Calculated properties

Calculations on Ir(acac)2* + H* → Ir(acac)* + Hacac* on Ir(100) (Hacac: acetylacetone (enol), acac: acetylacetonate) with optB88-vdW//rev-vdW-DF2 (remark: this method puts whole depositions too far uphill) yield a reaction energy with each species adsorbed separately of -0.17 eV. Calculations on Sb on Ge's site next to a vacancy of Ge in rutile GeO2 (P42/mnm) (charge -2, spin 1/2, about C1 symmetry, nucleus: Sb with 6 O at 1.86 to 2.04 Å, part of the defect, 4.44 Å from the atom with the most spin) with HSE06 hybrid DFT yield a Voronoi spin population of the atom of 0.000 electrons. With ωB97M-V/SMD//B3LYP-D4, we obtain for the SiF₃-NHSiH₃ Si3N4 model cluster at the second transition state of aqueous H₃O⁺ hydrolysis of its Si-N bond (1 further explicit water, etchant at 1 mol/L, associative path; at this point: H transfer) a Wiberg bond index of the Si–N bond to the leaving group of 0.52, an IAO partial charge of the central Si of 2.04 e and an IAO charge on the leaving N of -0.95 e. Calculations on the reaction CH3CH(CH3)NC(CH2)NCH(CH3)CH3* → CH3CH(CH3)NC(CH2)NC(CH3)CH3* + H* on Al/Cu-terminated η2-CuAl(001) (axes b < c < a) with harmonic transition-state theory on optB88-vdW//rev-vdW-DF2 (remark: the same calculation in rev-vdW-DF2 missed its lab check on barriers) yield a log10 k_fwd (s⁻¹) at 200 °C of 2.3, a log10 k_fwd (s⁻¹) at 300 °C of 4.3, a log10 k_fwd (s⁻¹) at 400 °C of 5.7 and a log10 of the site-normalized backward rate constant in s⁻¹ at unit coverages, 300 °C of 7.2. Calculations on Sn_{Al} in cubic Al₂Pt (Fm3̄m, cubic) (chemical potentials bounded by the elemental phases or spontaneous vacancy formation, competing compounds not considered) with PBEsol on r2SCAN geometries (remark: not checked against measurements) yield a dissolution energy of Sn from bulk Sn (Pt-rich) of -0.59 eV and a dissolution energy of Sn from bulk Sn (Al-rich) of 0.71 eV. With HSE06 hybrid DFT, we obtain for the Ca_{Al}-V_{N} complex in w-AlN (charge +1, spin 1/2, about Cs symmetry, nucleus: N with 4 Al at 1.85 to 1.91 Å, 1.85 Å from the atom with the most spin, mean of 2 alike) a ¹⁴N isotropic hyperfine coupling constant of 8.01 MHz, a ¹⁴N anisotropic hyperfine constant b (A∥ = a + 2b) of 1.89 MHz, a ¹⁴N quadrupole coupling constant e²qQ/h of 0.43 MHz, an asymmetry parameter η of 0.43, a Voronoi spin population of the atom of 0.036 electrons and an integrated s spin density inside the atomic PAW sphere of 0.003 electrons. With harmonic transition-state theory on optB88-vdW//rev-vdW-DF2, we obtain for COOH* → COH* + O* on Rh(100) (remark: the same calculation in rev-vdW-DF2 missed its lab check on barriers) a log10 k_fwd (s⁻¹) at 200 °C of 2.9, a log10 k_fwd (s⁻¹) at 300 °C of 4.8, a log10 k_fwd (s⁻¹) at 400 °C of 6.1 and a log10 of the site-normalized backward rate constant in s⁻¹ at unit coverages, 300 °C of 3.7. Calculations on the recoil ejection of Hf from the surface of amorphous HfO₂ loaded with 2.5 nm⁻² HCl, starting from the bare surface (kick along the outward normal to Hf, 5 Hf-O and 2 Hf-Cl bonds to the surface, 1.56 Å below the highest atom, 1.19 nm² cell at 0 K) with r2SCAN molecular dynamics (remark: not checked against measurements; a learned potential made the glass) yield an estimated outward kinetic energy of the ejected HfClO(OH) after a recoil of 19.93 eV of 2.47 eV and an estimated outward kinetic energy of the ejected HfClO(OH) after a recoil of 33.21 eV of 15.32 eV. Calculations on the precursor complex in the gas-phase ligand metathesis of TaH₂Cl₃ with BH₃ giving TaH₃Cl₂ and BH₂Cl (calculated as a singlet) with ωB97X-D3(BJ) yield a Ta–Cl distance (bond broken in the reaction) of 2.29 Å, a Mayer bond order for the tantalum–chlorine bond that undergoes cleavage in the reaction of 1.18, a B–H distance (bond broken in the reaction) of 1.27 Å, a Mayer bond order for the boron–hydrogen bond that undergoes cleavage in the reaction of 0.60, a tantalum–hydrogen distance for the bond that the reaction forms of 1.99 Å and a MBO(Ta–H) for the bond formed during the reaction of 0.34. With r2SCAN+rVV10, we obtain for the band of the Si-O stretch of O bonded to Hf and Si (mixed with the bend of OH bonded to Si; motion of the slab's own bonds; the lower in wavenumber of 2 such; 2 modes per cell) at the reacting site after the step O-H* + O-Hf(NEtMe)3* → (O)2Hf(NEtMe)2* + HNEtMe (earlier: Hf(NEtMe)4 binds at O-H and loses NEtMe as HNEtMe) on amorphous SiO2 with 4.1 OH per nm² (1.5 nm² cell) (remark: not checked against measurements; one small patch, and a learned potential made the glass; the product may have lower forms) an infrared intensity I⊥ (per cell, field perpendicular to the surface plane) of 3.4 km/mol. With r2SCAN meta-GGA, we obtain for an O atom (bonded to 2 In, 1 Ga and 1 Zn; 2.77 Å from the defect) at an O vacancy with one H 4.0 Å away (charge -1; as H on metal; the missing O was bonded to 2 In and 2 Zn; the metals nearest to the vacant site are In at 1.3 Å, In at 1.7 Å, In at 2.8 Å, Zn at 3.8 Å and Ga at 3.8 Å) in amorphous In-Ga-Zn oxide (In:Ga:Zn = 3:1:2) (remark: not checked against measurements; a learned potential made the glass; metals trap two of the electrons, and in HSE06 such forms are almost never as stable as charge +1; without the cell's charged background, about 0.2 eV higher per unit of positive charge; with the core hole its sign may differ) an initial-state oxygen 1s core-electron binding energy minus its mean value in the film without defects of -0.35 eV and an O 1s binding energy shift in the initial-state approximation, relative to the same atom without the defect of -0.05 eV. Calculations on the reaction 1/2 [ScI3]2(g) + 7/2 Si2Cl6(g) → ScSi(s) + 3 SiCl4(g) + 3 SiCl3I(g) with ωB97M-V with measured sublimation enthalpies and rev-vdW-DF2's formation energy of the solid (remark: this method missed its lab check) yield an enthalpy change of the reaction at 298 K of 0.51 eV. Calculations on cubic AlRh (Pm3̄m, cubic) ([110] tensile deformation with full transverse and shear relaxation) with r2SCAN meta-GGA (remark: this method missed its lab check; in r2SCAN an instability sets in before the peak) yield a theoretical tensile strength, taken at the first true-stress peak of 34.1 GPa and an ideal strength to Young's modulus ratio of 0.112. With r2SCAN with semicore states, we obtain for an In atom (bonded to 6 O at 2.13 to 2.30 Å) in amorphous In-Zn oxide (In:Zn = 2:1) (defect-free, quenched sample 5) (remark: such values missed their lab check, which had only other elements; a learned potential made the glass) a ¹¹⁵In quadrupole coupling C_Q (eQV_zz/h) of -118 MHz. With PBEsol on rescaled r2SCAN geometries, we obtain for the H-O pair (interstitial H and interstitial O) in Mo (Im-3m) (108-site supercell) (remark: not checked against measurements; only an order of magnitude, with no vibrational entropy) a common logarithm of the equilibrium pair formation constant at 100 °C (pairs over the product of unbound solutes, each normalised per host atom, at infinite dilution) of 3.1 and a common logarithm of the equilibrium pair formation constant at 400 °C (pairs over the product of unbound solutes, each normalised per host atom, at infinite dilution) of 2.0. With HSE06 hybrid DFT, we obtain for the W_{Hf}-Y_{Hf} complex in HfO₄Zr (Pc, monoclinic) (polar orthorhombic phase, Hf and Zr in alternate (001) planes, charge -1, spin 1, about C1 symmetry, nucleus: Zr with 7 O at 2.05 to 2.24 Å, 3.43 Å from the atom with the most spin) (remark: hardly checked against measurements for such a metal; the isotropic part is numerically unsure by about 3 MHz; the isotropic part lacks core polarization) a smallest-magnitude principal value of the ⁹¹Zr hyperfine tensor of -7.24 MHz, a ⁹¹Zr principal hyperfine coupling constant of intermediate magnitude of -7.90 MHz and a ⁹¹Zr hyperfine interaction tensor eigenvalue of greatest magnitude of -8.80 MHz. With HSE06 hybrid DFT, we obtain for Ptᵢ in α-Al₂O₃ (R3̄c, rhombohedral) (N↑ − N↓ equivalent to 0 μB at q = +4 and 1 μB at q = +3) (remark: the same atoms are lower as another defect; an unsure charge correction) a configuration coordinate displacement ΔQ for the +4/+3 transition of 1.62 amu^½ Å and a largest atomic displacement between the +4 and +3 charge states of 0.20 Å. With HSE06 hybrid DFT, we obtain for the Cu_{Ga}-N_{As} complex in zinc-blende AsGa (F4̄3m, cubic) (lowest-energy configuration for each charge state) (remark: the spin is unsure) a change in defect formation energy at -1.5% volumetric strain under hydrostatic deformation, charge state 0 of -234 meV, a change in defect formation energy at +1.5% volumetric strain under hydrostatic deformation, charge state 0 of 222 meV, a change in defect formation energy at -2% biaxial strain in the (001) plane, most favorable orientation, charge state 0 of -403 meV, a formation energy at -1% strain under [110] uniaxial stress relative to the unstrained crystal, charge state 0, energetically most favourable orientation of -122 meV and a formation energy at +1% strain under [110] uniaxial stress relative to the unstrained crystal, charge state 0, energetically most favourable orientation of 50 meV. With G0W0@ωB97X-D3(BJ)//ωB97X-D3(BJ), we obtain for gaseous SiF(NHMe) (name: fluoro(methylamido)silicon) a binding energy of occupied level 7 counted down from the HOMO, degenerate levels counted once of 15.7 eV, a binding energy of occupied level 8 counted down from the HOMO, degenerate levels counted once of 16.8 eV and a binding energy of occupied level 9 counted down from the HOMO, degenerate levels counted once of 18.4 eV. Calculations on vacancy-mediated migration of Sb in cubic AlSc (Pm3̄m, cubic) (on the Sc sublattice, in a pair with one Sc vacancy) with optB86b-vdW on r2SCAN geometries (remark: the same calculation in r2SCAN missed its lab check; the whole cell distorts, so it may depend on the cell's size; may not be converged with the cell's size; an upper bound) yield a diffusion activation energy at constant vacancy concentration of 0.54 eV. With PBEsol (partly with r2SCAN force constants) + T-matrix and Boltzmann transport, we obtain for La_{C} in cubic C (Fd3̄m, cubic) (charge-neutral, 1 unpaired spin) (remark: the same calculation in r2SCAN missed its lab check; leaves out scattering by the defect's spin or reorientation; rough, as it's largely extrapolated to long waves; rough, as its electronic state depends on the k-points; the force constants are rough; sensitive to a small gap between the defect's levels) a lattice thermal conductivity at room temperature for a defect concentration of 1 × 10²¹ cm⁻³ of 80.0 W/(m K). Calculations on an O atom (in Cl2HOTi; bonded to H and Ti, and to Ti of the surface) of the adsorbed product of the step O-TiCl3* + H2O → O-TiCl2(OH)* + HCl (earlier: TiCl4 binds at O-H and loses Cl as HCl) on OH-terminated anatase TiO₂(001) (4.7 terminal OH nm⁻²) (at a coverage of 0.78/nm²) with r2SCAN ΔSCF on r2SCAN+rVV10 geometries (remark: not checked against measurements; the real surface's full reconstruction is left out; the product may have lower forms) yield an O 1s BE shift from O with 2 bonded H neighbors in H₂O vapor of -2.54 eV and a ΔBE_initial(O 1s) vs. O bonded to 2 H in H₂O(g) of 1.07 eV. Calculations on Mn_{Si} in 4H-CSi (P6₃mc, hexagonal) (-1 charge state with 4 unpaired electrons, at the Si k site of the 4H polytype, orientationally averaged, excluding scattering by free carriers) with PBEsol (partly with r2SCAN force constants) + T-matrix and Boltzmann transport (remark: the same calculation in r2SCAN missed its lab check on dopants that give free carriers; the defect's scattering is probably a little low; leaves out scattering by the defect's spin or reorientation; rough, as it's largely extrapolated to long waves; rough, as its electronic state depends on the k-points; rough, as an atom is too loosely held to be harmonic; sensitive to a small gap between the defect's levels) yield a lattice thermal conductivity at room temperature for a defect concentration of 1 × 10²¹ cm⁻³ of 17.0 W/(m K). Calculations on N on O's site (4.5 Å into the monoclinic HfO2(010) from the electrode's outer plane; nearest its centre are N at 0.0 Å, Hf at 2.0 Å and Hf at 2.0 Å) in a stack of Mo(110)/m-HfO₂(010)/Mo(110) MIM structure with 5.6 added oxygen atoms per nm² with PBEsol on r2SCAN geometries (remark: atoms' shifts narrowly missed their lab check; one small model of the interface) yield a defect-induced chemical shift of the hafnium 4f binding energy (initial state, one atom, lower-valued of 2 environments at 2.0 Å from the defect centre) of -0.61 eV, a defect-induced Hf 4f BE shift without final-state effects (one atom 2.0 Å from the defect center, higher signed value of the 2 site types there) of -0.52 eV, a defect-induced Hf 4f core-level binding-energy shift without final-state effects, for an individual atom 2.1 Å from the defect centre of -0.43 eV, a defect-induced O 1s core-level binding-energy shift without final-state effects, for an individual atom 2.6 Å from the defect centre of -0.19 eV, a defect-induced chemical shift of the oxygen 1s binding energy (initial state, one atom, lower-valued of 2 environments at 2.7 Å from the defect centre) of -0.20 eV and a defect-induced O 1s BE shift without final-state effects (one atom 2.7 Å from the defect center, higher signed value of the 2 site types there) of -0.11 eV. Calculations on oxygen on the antimony sublattice at the Sb-core 30° Shockley partial dislocation in cubic AlSb (F4̄3m, cubic) (Burgers vector 1/6⟨112⟩, line along ⟨110⟩, glide plane (111), core structure: glide set, with its core atoms paired along the line, one defect per 17.5 Å of line) with r2SCAN meta-GGA (remark: not checked against measurements) yield a (+1/-1) transition level above the bulk valence band maximum for the defect in bulk material of 0.53 eV. Calculations on the titanium silicate model compound SiF₃-OTi(OH)₃ undergoing Si–O cleavage by HF combined with H₃O⁺ in aqueous medium (reactants plus 3 explicit H2O, preformed etchant complex conc. 1 M, associative mechanism) with LC-ωPBE-D3(BJ)/SMD//B3LYP-D4 (remark: this method missed its lab check; the change with temperature is unreliable; the metal has fewer neighbors than in many solids, so may react far more easily than its film; the metal may hold too few waters; forms with a further bridge, which can be much lower, were left out) yield a log10 of the Eyring rate constant per bond (s⁻¹) at 80 °C and 1 M preassociated etchant of 7.7. With transition-state theory with Eckart tunneling on PBE0-D3(BJ)//ωB97X-D3(BJ), we obtain for the gas-phase formation of Hf(OH)₄ and HI from Hf(OH)₃I and H₂O by protonolysis (remark: the same calculation in ωB97M-V missed its lab check on rates) a log10(k∞/cm³ molecule⁻¹ s⁻¹) at 100 °C of -16.3, a log10(k∞/cm³ molecule⁻¹ s⁻¹) at 200 °C of -15.6, a log10(k∞/cm³ molecule⁻¹ s⁻¹) at 300 °C of -15.2 and a log10(k∞/cm³ molecule⁻¹ s⁻¹) at 400 °C of -14.8. With one-shot HSE06 on r2SCAN+rVV10 orbitals and geometries, we obtain for a slab model of the orthorhombic Pca21 ZrO₂ (011) surface (free-standing, 8 cation layers) (polar axis: c, surface substitution: O by NH, 1 per face, cell area: 38 Å²) (remark: not checked against measurements; includes the effect of the field from its faces' net charge; it may have no barrier to the lower form; only metastable) a surface excess energy per unit area, averaged over the top and bottom surfaces and referenced to the crystal and free NH₃ and H₂O at 0 K of 2.012 J m-2 and an energy with respect to the bulk monoclinic (P21/c) phase and isolated NH₃ and H₂O molecules at 0 K of 656.3 meV per cation. With LDA on r2SCAN+rVV10 geometries, we obtain for a shorted FeCAP made of (111)-oriented Pca21 Hf₀.₅Zr₀.₅O₂ and Ru(0001) electrodes (6 cation planes thick, ordered alloy, hcp Ru strained to fit the film, abrupt single-domain model, polarization counted from cubic fluorite, with Mg in place of all the outermost cations and 1 O removed for each outermost cation at its top interface) (remark: not checked against measurements; such voltages were far off in lab checks, mostly with the wrong sign) a built-in potential Vbi (n-type Schottky barrier at the top electrode minus that at the bottom, at D = 0) of 0.73 V. With PBEsol on HSE06 geometries, we obtain for Ir_{In} in bixbyite In₂O₃ (Ia3̄, cubic) (charge +3, spin 3/2, on the In site with 6 O at a mean 2.18 Å, about S6 symmetry, nucleus: In with 6 O at 2.09 to 2.38 Å, 3.4 Å from the atom with the most spin, mean of 6 alike) (remark: the isotropic part lacks core polarization) an A_iso(¹¹⁵In) of 25.4 MHz and a b(¹¹⁵In) (A∥ = a + 2b) of 2.99 MHz. Calculations on Rh_{Mg} in rock-salt MgO (lowest-energy configuration for each charge state) with HSE06 hybrid DFT (remark: not checked against measurements) yield a transition level ε(+/0) measured from the VBM of 3.73 eV, a pressure coefficient of the (+1/0) charge transition level with respect to the valence band edge of 19 meV/GPa and a pressure coefficient of EC − ε(+1/0) of 46 meV/GPa. With r2SCAN meta-GGA, we obtain for wurtzite AlN with Li on 8.33% of the cation sites and Hf on 16.7% of the cation sites (stress-free, one quasi-random Al36Hf8Li4N48 cell, lowest unconstrained path found for polarization reversal in 48 formula units) (remark: not checked against measurements) a transition-state energy for polarization switching, relative to the initial polar state of 65.0 meV per formula unit.